According to r²SCAN+rVV10, a surface Co atom (bonded to 7 Si, and to S of the adsorbate; 0.7 Å below the adsorbate-free surface's top heavy atom) beside reacted COS (split into CO (on Co) and S (on Co and Si)) on CoSi$_{2}$(111) (bare, Si-Co-Si termination) (surface coverage 0.91 nm⁻²) (remark: other products may be lower) has a shortest bond length Co-Si of 2.26 Å, a longest bond length Co-Si of 2.38 Å and a bond length Co-S (to the adsorbate) of 2.27 Å.